Simulation summary

compound	space group	theory	remark	alloy formation enthalpy from the P42/mnm parent compounds MgTe and MgS [meV atom⁻¹]
Mg2STe	Cmmm	SOGGA	doubtful: the cell and its end members may not have kept one structure	19.60
Mg4S3Te	Amm2	SOGGA	doubtful: the cell and its end members may not have kept one structure	32.26